methylated amorphous SiO2 (a model of SiOCH), with 2.8 Si-CH3 and 1.4 OH per nm², reaction Ru(tmm)(CO)3 → Ru(tmm)(CO)2* + CO (Ru(tmm)(CO)3 = tricarbonyl(trimethylenemethane)ruthenium) at a full inhibitor layer of acetic acid (bound by AcOH + OH* → C2H3O2* + H2O; 0.7 per nm²), 1.45 nm² cell, gas at 10 Pa by transition-state theory on rev-vdW-DF2//r²SCAN+rVV10 (remark: not checked against measurements; an unconfirmed saddle; one patch of a glass that a learned potential made; the slab may have a lower form; with estimated vibrations) → log10 of the net rate per site in s⁻¹, ignoring competing reactions (150 °C) -16.6, log10 of the net rate per site in s⁻¹, ignoring competing reactions (250 °C) -13.5, log10 of the net rate per site in s⁻¹, ignoring competing reactions (350 °C) -11.4